DFT results

formula; space group; system; lab value; functional; remark; result
InS; C2/m; -; -; DFT (PBE); doubtful: it includes the strain energy of another functional's geometry; relative total energy (P63/mmc phase taken as zero) 31.73 meV per atom
Rh2CdSn; Fm-3m; -; -; WC; -; computed electronic band gap 0.00 eV
TaGeC₂; P3m1; lattice parameters set to TaSiC₂ values; -; DFT (PBE); -; "mean nearest-neighbor separation 1.986 Å; average distance from the Ge site to its 4 nearest neighbors 1.964 Å"
Pt₄GeSi₃; Cm; -; -; PET-OMat-S (machine-learned potential); -; softest optical mode frequency at q = 0 (negative if unstable) -30.68 cm⁻¹
cubic Sb₂O₃; -; -; -; DFT (LDA); -; orientationally averaged effective hole mass (harmonic average) 1.829 m0
Cr₂WTa₃C₆; P3; -; -; SevenNet-0 (machine-learned potential); -; softest optical mode frequency at q = 0 (negative if unstable) 50.01 cm⁻¹
Ba₃GdRhO₆; R3̄c; -; -; PBE+U; -; E_form -2.86 eV/atom
rock-salt PbSe; Fm-3m; -; melting point = 1081 °C, or 1354 K (cubic); DFT (r2SCAN); -; melting temperature T_m 1319 K
TlGa₃AlAs₅; R3m; -; -; PET-MAD-S 1.6+D3(BJ) (machine-learned potential); -; E_form -0.34 eV/atom
cubic ZrO2; Fm-3m; -; ZrO2 (cubic, Fm-3m): bulk modulus = 239 GPa (film, nanostructure, nanocrystalline, 5-10 nm grains, stabilizer-free, derived from indentation, nanoindentation); rigid-ion Morse (force field); -; bulk modulus 303 GPa
TaNbP₂; P6̄m2; -; -; DFT (PBEsol); -; "density of states within about 0.2 eV of the Fermi energy 0.171 states/eV per atom; mean magnitude of the group velocity on the Fermi surface 3.711 10⁵ m/s"
LiAgTe; F4̄3m; -; -; MACE-MPA-0 (machine-learned potential); -; "Hill shear modulus 13.25 GPa; Young's modulus E in the Hill approximation 35.43 GPa; elastic modulus C11 47.73 GPa; elastic modulus C12 30.56 GPa; elastic modulus C44 17.71 GPa; isotropic Poisson ratio (VRH) 0.337"